First-principles data

We ran DFT (LDA) on BiSe₃Tl₃ [R3m] and found that its hole effective mass (harmonic mean over directions) is 0.228 m₀.

We ran hybrid DFT (HSE06) on PbSi₃Sn₄ [R3m] (lattice parameters set to Sn₄GeSi₃ values) and found that its average DOS within approximately ±0.2 eV of the Fermi level is 0.107 states/eV per atom.

We ran hybrid DFT (HSE06) on ClCs₄I₄Tl [I4] (under uniaxial strain of -1.6% in the [100] direction) and found that its minimum optical phonon frequency ω_min at the Γ point (imaginary modes negative) is 24.57 1/cm.

We ran hybrid DFT (HSE06) on CsRbThGeS4 [P2/m] and found that its formation energy from the elements is -1.38 eV/atom.